We ran PBEsol on r²SCAN+rVV10 geometries on a free-standing (-111) film of 6 cation layers cut from monoclinic (P21/c) Hf0.5Zr0.5O2 (Hf and Zr in alternate planes, bare, doped with 1 La for Hf and 1 F for O per 44 Å² cell, dopants in the second cation layer) (remark: the same calculation in r2SCAN+rVV10 missed its lab check) and found that its segregation energy from the film's middle (negative if favorable) is -0.044 eV per La.
We ran one-shot HSE06 on r²SCAN+rVV10 orbitals and geometries on a free-standing (111) slab of monoclinic (P21/c) ZrO2 with 6 cation layers (La-doped in the top cation layer, 2 La on Zr sites and 1 oxygen vacancy per 49 Å², unpassivated) (remark: the same calculation in r2SCAN+rVV10 missed its lab check) and found that its segregation energy from the film's middle (negative if favorable) is -1.534 eV per La.